[dielectric-dependent r2SCAN hybrid on r2SCAN geometries] Si (silicon) (Fd3̄m, cubic), Cl_i at the core of the vacancy-type Frank partial dislocation, Burgers vector 1/3⟨111⟩, line along ⟨110⟩, fault plane (111), core structure: 5/7 ring, with every atom fourfold, one defect per 15.4 Å of line (remark: the same calculation in r2SCAN missed its lab check): segregation energy to the dislocation for charge state +1, sign chosen so that positive means attraction = 2.27 eV
[r2SCAN+rVV10] GeSe₂ in the amorphous state, one CO molecule, at rest in the lowest-energy site of one cell, centered 1.74 Å from the nearest atom of the pristine glass, shortest contact C–Se 3.22 Å (remark: a learned potential made the glass; counted from a lower form of the glass): Bader charge q_mol of the molecule = -0.05 e, separation of the bonded atoms in the molecule = 1.138 Å, maximum displacement magnitude among the glass matrix atoms = 1.97 Å, energy cost of deforming the glass = 0.02 eV
[ωB97M-V//ωB97X-D3(BJ)] intermediate of the gas-phase ligand exchange NbCp(CO)4 + AlCl3 → NbCl(CO)4 + AlCpCl2, singlet state, old and new bonds both present (remark: not checked against measurements): enthalpy relative to the separated reactants at 298 K = 9.8 kJ/mol
[PBEsol on r2SCAN+rVV10 geometries] shorted metal-ferroelectric-metal structure of Pca2_1 Hf₀.₅Zr₀.₅O₂(001) with Mo(110) as top and bottom electrodes, 8 cation planes, ordered alloy film, bcc Mo strained in-plane to the film, monodomain with abrupt interfaces, P from cubic fluorite, top electrode's first atomic layer swapped entirely for Nb, up-polarized (toward the top interface) (remark: not checked against measurements): n-type barrier-height shift at the top interface compared with the unmodified one = -0.26 eV
[r²SCAN] In-Zn-O in the amorphous phase (In:Zn at. ratio 1:3), O atom (bonded to 1 In and 3 Zn; 3.40 Å from the defect) at an O vacancy with one H 3.9 Å away (charge -1; as H on metal; the missing O was bonded to 1 In and 3 Zn; the metals nearest to the vacant site are Zn at 1.5 Å, Zn at 1.7 Å, Zn at 1.8 Å, Zn at 2.6 Å and Zn at 2.9 Å) (remark: such values missed their lab check; a learned potential made the glass; metals trap two of the electrons, and in HSE06 such forms are almost never as stable as charge +1): oxygen-17 quadrupolar coupling C_Q = -2.48 MHz, asymmetry ηQ of the quadrupole coupling tensor = 0.55
[r2SCAN+rVV10//rev-vdW-DF2] reaction Si2H6* → 2 SiH3* on Co/Si-terminated CoSi(100) precovered with 3.2 Me-amd per nm², 1.56 nm² cell, Me-amd: N,N'-dimethylacetamidinate (remark: the same calculation in rev-vdW-DF2 missed its lab check on clean surfaces' barriers; the layer has a lower arrangement that the search missed; the saddle has no imaginary mode on a rigid slab; the slab's lower magnetic state isn't used): reverse barrier referenced to the products adsorbed separately = 1.03 eV, ETS − E(gas-phase reactant) = -0.98 eV
[ωB97M-V/C-PCM//B3LYP-D4] aqueous Ti-O scission with H₃PO₄ as the etching species (Ti(OH)F₂-OTi(OH)₃ cluster for TiO₂), 3 additional explicit water molecules, 1 M etchant, pathway in which the metal first binds the incoming group (remark: this method missed its lab check; the change with temperature is unreliable; the metal has fewer neighbors than in many solids, so may react far more easily than its film; the metal may hold too few waters; ωB97M-V's barriers on metals are below measured ones; forms with a further bridge, which can be much lower, were left out): decadic logarithm of the Eyring–Polanyi rate per bond in s⁻¹ at 80 °C with etchant at 1 mol dm⁻³ = 1.9, decadic logarithm of the Eyring–Polanyi rate per bond in s⁻¹ at 160 °C with etchant at 1 mol dm⁻³ = 3.9
[LAK on r2SCAN geometries] a-InGaZnO (In:Ga:Zn = 10:1:1), O atom (bonded to 3 In and 1 Zn; 3.10 Å from the defect) at an O vacancy with one H 2.7 Å away (charge -1; as H on metal; the missing O was bonded to 3 In; the metals nearest to the vacant site are Ga at 1.6 Å, In at 2.1 Å, In at 2.1 Å, In at 2.2 Å and In at 3.9 Å) (remark: such values missed their lab check; a learned potential made the glass; it may ionize in a larger cell; metals trap two of the electrons, and in HSE06 such forms are almost never as stable as charge +1): oxygen-17 quadrupolar coupling C_Q = 2.15 MHz
[ωB97X-D3(BJ)] product complex of the gas-phase protolysis Rh(C2H4)2Cp + CH3CH2OH → Rh(CH3CH2O)(C2H4)2 + CpH, total electron spin 0: S_rel (298 K, 1 bar, separated reactants as zero) = -183.4 J/(mol K), sum of Hirshfeld charges on the atoms of the first reactant = 0.25 e
[ωB97X-D3(BJ)] gas-phase Ir(hfac)(CO)₂ + HI oxidative addition yielding IrH(hfac)I(CO)₂, hfac: hexafluoroacetylacetonate: q(Ir) (Hirshfeld, reactant 1) = 0.10 e, length of the reacting I–H bond in the second reactant = 1.61 Å, Mayer bond order of the reacting I-H bond in the second reactant = 0.99, Hirshfeld charge of the iodine atom in the second reactant = -0.06 e
[ωB97M-V/SMD//B3LYP-D4] the aqueous oxidation of the Si-Si bond of Si(SiH3)(OH)2-SiH3 (a cluster model of silicon) by H2O2, 2 further explicit waters, etchant at 1 mol/L, multistep oxidation (remark: this method missed its lab check; the change with temperature is unreliable): Gibbs free energy barrier at 80 °C (largest rise from the reactants or any preceding minimum) = 94.9 kJ/mol, decadic logarithm of the Eyring–Polanyi rate per bond in s⁻¹ at 80 °C with etchant at 1 mol dm⁻³ = -1.2
[r²SCAN] V substituting for Ta in amorphous Ta₄N, site-averaged (remark: not checked against measurements; a learned potential made the glass): substitutional energy with respect to bulk vanadium and bulk tantalum = -0.20 eV
[r2SCAN+rVV10 on r2SCAN geometries] Ir (Fm-3m), cleavage through a sheet of Sc on Ir sites in the (111) plane, 3.91 Sc per nm² or 1 per 4 primitive cells of the plane, neutral cell, cut between atomic planes 2.22 Å apart (remark: the same calculation in r2SCAN missed its lab check): E_seg per Sc atom (bulk → relaxed cleavage surface, negative values weaken cohesion) = -0.38 eV, relative change in relaxed work of separation with respect to the pure crystal = -4.0 %
[ωB97M-V/C-PCM//B3LYP-D4] wet-etch step in which aqueous HF₂⁻ and NH₄⁺ together break the W-O bond of the WO₃ model WO₂(OH)-OWO₂OH, 3 additional explicit water molecules, 1 M preassociated etchant, incoming ligand binds to the metal first (remark: this method missed its lab check; the vibrations don't confirm a saddle; includes the metal's uptake of water; the metal may hold too few waters; forms with a further bridge, which can be much lower, were left out): ΔG(separated reactants → W-O cleavage TS3) at 25 °C = -92.8 kJ/mol
[r²SCAN] 4H-silicon carbide (P6₃mc, hexagonal), complex formed by a substitutional As impurity at the Si site and a substitutional F impurity at the C site (AsSi–FC), 4H polytype, charge 0, on the Si site with 4 C at 1.89 to 1.90 Å and the C site with 4 Si at 1.89 Å, atom: As with 3 C at 1.97 to 2.00 Å and 1 F at 2.56 Å, part of the defect: ground-state q_Bader(As) = 0.76 e
[r²SCAN] interstitial N at the metastable form of the coincidence interface of NiAl(110) with N-terminated wurtzite AlN(000-1), one solute atom per 0.93 nm², matched at 8:11 surface cells, rotated by 12.4°, AlN strained by 3.7% and -2.7% (remark: this method missed its lab check; an idealized interface, with no sites tried inside the AlN; the clean interface may be only metastable; may depend strongly on the coverage; the conductor would break within itself first; the fracture surfaces are metastable; includes a transfer of charge that parted faces wouldn't have): Rice-Wang change in work of separation per solute atom, solute on the AlN fracture surface (negative if embrittling) = 0.27 eV, W_sep(segregated) − W_sep(clean) per unit area, solute on the AlN fracture surface = 0.05 J/m^2